Computed values

DFT-r2SCAN predicts that tetragonal Ti₂CoRh [P4/mmm] has a states at the Fermi level of 0.64 per eV per atom. DFT-r2SCAN predicts that Hf2TiZnN [P4/mmm] has a states at the Fermi level of 0.47 per eV per atom. DFT-r2SCAN predicts that monoclinic Ho₂Mo₂C₃ [C2/m] has a states at the Fermi level of 0.22 per eV per atom. DFT-r2SCAN predicts that tetragonal La₅Co₂Pd [I4/mcm] has a states at the Fermi level of 0.79 per eV per atom. DFT-r2SCAN predicts that tetragonal ordered ZrTe₀.₅Se₀.₅ [P4mm] has a states at the Fermi level of 0.57 per eV per atom. DFT-r2SCAN predicts that tetragonal Sc₂ZrSnN [P4/mmm] has a states at the Fermi level of 0.83 per eV per atom. DFT-r2SCAN gives orthorhombic Fe₃Co [Cmme] a states at the Fermi level of 0.60 per eV per atom. r2SCAN+rVV10 predicts that Y5BiSe5 [C2/m] has a states at the Fermi level of 0.31 per eV per atom. DFT-r2SCAN predicts that tetragonal La₂ScPt₃Si₄ [P4̄m2] has a states at the Fermi level of 0.40 per eV per atom. DFT-r2SCAN predicts that monoclinic La₃Ga₄Ge₂ [C2/m] has a states at the Fermi level of 0.32 per eV per atom. DFT-r2SCAN predicts that Zr4CuZn [I422] has a states at the Fermi level of 1.20 per eV per atom. DFT-r2SCAN gives tetragonal CaMnGa₃ [I4̄m2] a states at the Fermi level of 0.28 per eV per atom. r2SCAN+rVV10 gives orthorhombic Sr₃Au₄Bi₄ [Immm] a states at the Fermi level of 0.25 per eV per atom. DFT-r2SCAN gives orthorhombic ZrAl₂Ge₂ [Cmcm] a states at the Fermi level of 0.45 per eV per atom. DFT-r2SCAN predicts that monoclinic Fe₂Rh₆Pt [C2/m] has a states at the Fermi level of 0.93 per eV per atom. DFT-r2SCAN gives Pt3AgZn6 [P21/m] a states at the Fermi level of 0.29 per eV per atom. DFT-r2SCAN gives monoclinic Ag₇Te₂Se₂ [Cm] a states at the Fermi level of 0.44 per eV per atom. DFT-r2SCAN gives orthorhombic AgZn₃ [Pmm2] a states at the Fermi level of 0.21 per eV per atom. DFT-r2SCAN gives monoclinic NiRh₄Ir₂Pt₂ [C2/m] a states at the Fermi level of 1.14 per eV per atom. DFT-r2SCAN gives hexagonal AlTa₃S₆ [P6₃/mcm] a states at the Fermi level of 0.030 per eV per atom. DFT-r2SCAN gives tetragonal ZrFeAs [I4/mmm] a states at the Fermi level of 0.38 per eV per atom. DFT-r2SCAN gives orthorhombic V₆W₅Mo [Immm] a states at the Fermi level of 0.80 per eV per atom. DFT-r2SCAN gives monoclinic La₈Ag₂Al [C2/m] a states at the Fermi level of 0.98 per eV per atom. DFT-r2SCAN gives tetragonal SrTaO₃ [P4/mbm] a states at the Fermi level of 0.24 per eV per atom. DFT-r2SCAN gives orthorhombic SrGa₂Al [Pnma] a states at the Fermi level of 0.27 per eV per atom. DFT-r2SCAN gives TaVWMo [F-43m] a states at the Fermi level of 0.85 per eV per atom. DFT-r2SCAN gives tetragonal Mg₅PdAl [P4/mmm] a states at the Fermi level of 0.34 per eV per atom. DFT-r2SCAN predicts that Zr₂SnC MAX phase has a states at the Fermi level of 0.39 per eV per atom. DFT-r2SCAN predicts that ScZrB4 [Immm] has a states at the Fermi level of 0.19 per eV per atom. DFT-r2SCAN predicts that orthorhombic ZrTi₂Ir₂In₃ [Amm2] has a states at the Fermi level of 0.26 per eV per atom. r2SCAN+U gives cubic Ba₂BiMnO₆ [Fm3̄m] a states at the Fermi level of 0.085 per eV per atom. DFT-r2SCAN gives monoclinic Sc₈MgC₄ [C2/m] a states at the Fermi level of 0.58 per eV per atom.